amorphous InGaZnO4 quenched at 270 K/ps, Ga atom (bonded to 4 O; 3.50 Å from the defect) at an O vacancy (charge 0; the missing O was bonded to 2 In and 1 Ga; nearest metals In at 1.7 Å, In at 1.8 Å, Ga at 2.4 Å, Ga at 3.5 Å and In at 3.7 Å)
functional: r2SCAN
remark: not checked against measurements; a learned potential made the glass; includes a lasting rearrangement of the glass; with the core hole its sign may differ
ΔEB(Ga 1s, initial state) with respect to the pristine-film Ga average: -0.08 eV
initial-state Ga 1s core-level shift (CLS) from the same atom's binding energy in the pristine structure: 0.15 eV